Computed values

Task: estimate the MVS result for Cr2Ir2CoNi intermetallic (P-1) (2 + 2 superlattice).
Answer: calculated band gap 0.00 eV

Task: estimate the DFT-PBEsol result for Ba2Zn (I4/mmm).
Answer: density of states within about 0.4 eV of the Fermi level 0.981 states/eV per atom

Q: What does DFT-r2SCAN give for chalcopyrite ZnSiAs2?
A: The volume is 21.5 Å³/atom.

Task: estimate the MS-B86bl result for TaNbWAl intermetallic (P4/mmm) (2 + 2 superlattice).
Answer: calculated band gap 0.00 eV

Q: What does PET-OMAD-S+D3(BJ) (machine-learned potential) give for As2 Au3 Cs1 K1 Rb1 (R3m) (1 + 1 superlattice)?
A: The shear modulus (Hill average) is 12.83 GPa, the Young's modulus (Hill average) is 33.90 GPa, the highest zone-centre vibration of the computed cell is 237.2 cm⁻¹, the Poisson's ratio (Hill average) is 0.321, the longitudinal speed of sound in a polycrystal is 2.493 km/s and the transverse speed of sound in a polycrystal is 1.280 km/s.

Q: What does HSE12s give for Co1 Ge3 Ni1 Pd1 Pt3 Si3 (Pm) (1 + 1 superlattice)?
A: The calculated band gap is 0.00 eV.

Q: What does DFT-HSE06 give for K2 Na2 Po1 Te1 (P4mm) (1 + 1 superlattice)?
A: The formation energy is -1.06 eV/atom.

Task: estimate the DFT-HSE06 result for potassium tantalum niobium oxide (K2TaNbO6) (R3m) (1 + 1 superlattice).
Answer: electron effective mass 0.60 m_e

Task: estimate the DFT-HSE06 result for Sr2Au intermetallic (Fm-3m).
Answer: density of states within about 0.4 eV of the Fermi level 0.791 states/eV per atom

Q: What does DFT-r2SCAN give for Al1 Co2 Cu2 Ga1 Ru2 (P4mm) (1 + 1 superlattice) (remark: doubtful)?
A: The elastic constant C44 is 140.4 GPa and the Poisson's ratio (Hill average) is 0.319.

Q: What does DFT-PBEsol give for As1 Au4 K2 P1 (Pc) (2 + 2 superlattice)?
A: The volume is 30.5 Å³/atom.

Q: What does SevenNet-0 (machine-learned potential) give for HfFeZn2Ag2 (P-4m2) (2 + 2 superlattice)?
A: The bulk modulus is 126 GPa.